- intermetallic MnCo₄Pd(110) slab (space group P2/m), 4.4-Å-thick slab: DFT-PBEsol vacuum work function 4.50 eV
- lithium lanthanum germanide (LiLaGe₂) (space group Pnma), (001) face, 16.2-Å-thick slab: DFT (r2SCAN) vacuum work function 3.42 eV
- AgBSe₂, point defect V_Ag⁰ in a sheet, 32-atom supercell: DFT (r2SCAN) vacuum work function 5.82 eV
- Sc₃AsS₂(101̄0) slab (space group P3̄m1), 9.6-Å-thick slab: DFT (r2SCAN) vacuum work function 3.61 eV